Calculated properties

* NaHF2 (Pnnm), (001) surface, 8.6 Å film: DFT-r2SCAN theoretical band gap 7.58 eV
* HfS (hafnium monosulfide) (I4_1md), (110) surface, 13.1 Å thick: DFT-r2SCAN mean nearest-neighbour distance 2.561 Å, film thickness measured between the outermost atomic centers 12.29 Å, minimum atomic pair distance r_min 2.472 Å
* Mo2Al (P-3m1): DFT-PBEsol K0 218 GPa
* (010) CoPdNi3 surface (Cm), 7.6 Å thick: DFT-HSE06 (remark: doubtful: it includes the strain energy of another functional's geometry) surface formation energy 1.63 J/m^2